Calculated properties

At the DFT (LDA) level, Y6P3Te2S (space group C2/m, #12) (remark: doubtful: it includes the strain energy of another functional's geometry) shows an energy of mixing from Y2PTe and Y2PS in the R-3m structure of 33.90 meV/atom.